First-principles data

wurtzite-derived Zn3MoN4 by BSE on r2SCAN => linear dichroism in N K-edge XAS 1.34 Mb, BSE core-exciton binding energy of the first N K-edge peak 1.0 eV